Q: What does HSE06-D3(BJ)//r²SCAN+rVV10 with a ωB97M-V cluster correction give for the reaction O-GeCl3* + NH3 → O-GeCl2(NH2)* + HCl (co-reactant's ligand exchange; following O-H* + GeCl4 → O-GeCl3* + HCl; the grafted Ge is bonded to one O of the surface) on low-cristobalite SiO2(101) carrying 4.9 single (Q³) SiOH groups per 100 Å² (computational cell spanning 1.63 nm^2) (remark: r2SCAN+rVV10 missed its lab check on barriers)?
A: The E_a (from the adsorbed state) is 0.92 eV, the transition-state energy relative to the separated reactants is 0.11 eV, the backward activation energy from the adsorbed product complex is 0.33 eV and the overall activation energy (maximum energy increase from any state to any later state, including desorption) is 1.01 eV.

Task: estimate the DD-PBE0 on HSE06 geometries result for a Ta_i center in alpha-alumina (R-3c) (charge +2, spin 1/2, about Ci symmetry, nucleus: Al with 6 O at 1.80 to 2.01 Å, 2.9 Å from the atom with the most spin, mean of 2 alike) (remark: this charge is never the stable one; the sign means little, as η is near 1).
Answer: ²⁷Al quadrupolar coupling constant -3.34 MHz

Q: What does r²SCAN give for the (Sr_Zr + Si_Zr) complex in monoclinic zirconia (charge -2, C1 symmetry, local vibrational mode: the highest of 3, mainly a stretch of O-Si) (remark: its lab check passed, but had no case like this; the structure may be metastable in r2SCAN)?
A: The harmonic vibrational wavenumber is 985 cm⁻¹, the harmonic frequency with the defect's ²⁸Si replaced by ³⁰Si is 973 cm⁻¹ and the harmonic frequency ω with an O atom 1.61 Å away from the defect's Si labeled as ¹⁸O instead of ¹⁶O is 957 cm⁻¹.

Q: What does r²SCAN ΔSCF on r²SCAN+rVV10 geometries give for a Cl atom (bonded to Si; one of 3 alike) of intact adsorbed SiCl4 on amorphous HfO2 with 6.7 F per nm² (coverage 0.84 per nm²) (remark: its lab check passed, but had no case like this; one small patch, and a learned potential made the glass; the surface is metastable, as it has a lower form; at best metastable, as a reacted form is lower)?
A: The Cl 2p3/2 BE (vs. E_vac of the adsorbate-free surface, one-point calibration to experiment) is 206.65 eV.

Task: estimate the rev-vdW-DF2 result for cyclo[C(CCH2)CHCHCHCH] adsorbed on Ru/Si-terminated CsCl-type RuSi(110) precovered with 14.4 Si per nm² (periodic surface cell of 0.97 square nanometres).
Answer: minimum bond length from adsorbed-species carbon to surface silicon 1.90 Å and maximum C–C bond distance in the adsorbate 1.55 Å

Task: estimate the RPBE//r²SCAN+rVV10 result for the reaction SiH4(g) → SiH3* + H* (dissociative adsorption; SiH3 goes to the Sb atom and H to the In atom) at two bonded surface atoms (bare In and bare Sb) on clean (110)-oriented InSb surface (1.80 nm² simulation cell) (remark: r2SCAN+rVV10 missed its lab check on barriers).
Answer: activation barrier from the adsorbed state 1.44 eV, transition-state energy relative to the separated reactants 1.55 eV, reverse reaction barrier 0.30 eV and overall activation energy, largest rise from any state to a later one 1.55 eV

Task: estimate the HISS result for interstitial H near the interface of Si2N2O on Si(001) (1.3 Å into the Si from interface 2, bonded to 2 Si at charge +1, bonded to 1 Si at charge -1) (remark: one site in one model; the same calculation in HSE06 missed its lab check).
Answer: effective correlation energy U_eff at charge state 0 0.36 eV

Task: estimate the r²SCAN result for an O atom (bonded to 1 Ga and 3 Zn at 1.86 to 2.16 Å) in non-crystalline Ga-Zn oxide of metal composition Ga:Zn = 1:1 (no defects, quench #7) (remark: such values missed their lab check; a learned potential made the glass).
Answer: ¹⁷O quadrupolar coupling constant C_Q -3.16 MHz and quadrupolar asymmetry parameter η_Q 0.87